Calculated properties

BaLaZn$_{4}$ (P6/mmm) by HSE06 hybrid DFT -> theoretical energy gap 0.00 eV